Calculated properties

amorphous HfO2 with 6.7 OH per nm², reaction OH* + Hhfac → hfac* + H2O (Hhfac = hexafluoroacetylacetone (enol)), 1.19 nm² cell, gas at 10 Pa / transition-state theory on r2SCAN+rVV10 (remark: not checked against measurements; one patch of a glass that a learned potential made; other bonds change too) / log10 of the prefactor of desorption of the gaseous product in s⁻¹ (250 °C) 17.1 / log10 of the rate constant of desorption of the gaseous product in s⁻¹ (250 °C) -1.0
OH-terminated amorphous SiO2 (4.1 OH nm⁻²), reaction Mo(MeCp)(CO)2(NO) → Mo(MeCp)(CO)(NO)* + CO (Mo(MeCp)(CO)2(NO) = dicarbonyl(methylcyclopentadienyl)(nitrosyl)molybdenum) at a full inhibitor layer of (dimethylamino)trimethylsilane (bound by SiMe3(NMe2) + H* → SiC3H9* + C2H7N; 2.8 per nm²), slab cell with a surface area of 1.45 nm² / r2SCAN+rVV10 (remark: not checked against measurements; one patch of a glass that a learned potential made; the slab has a lower form) / transition-state energy (relative to the separated reactants) 1.82 eV / activation barrier (from the adsorbed state) 2.39 eV / shift of the transition-state energy by the inhibitor (inhibited less uninhibited surface, each at its best site) 1.02 eV / reaction energy (from the separated reactants to the adsorbed products) 1.49 eV / reaction energy (from the separated reactants to the separated products) 1.62 eV